DFT results

r²SCAN predicts that K2PdBrF3 [Amm2] has a volume of 20.1 Å³/atom.